DFT results

Task: estimate the PBEsol result for ordered In0.5Al0.5P (space group P-4m2, #115) (+2.4% biaxial strain parallel to (100), zero out-of-plane strain).
Answer: reciprocal of the direction-averaged inverse hole effective mass 0.224 m0, E_strain 14.10 meV per atom and mean in-plane stress σ_∥ (positive = tensile) 3.944 GPa

Q: What does WC give for ordered Sc0.5Al0.5N (space group R3m, #160)?
A: The theoretical E_g is 2.96 eV.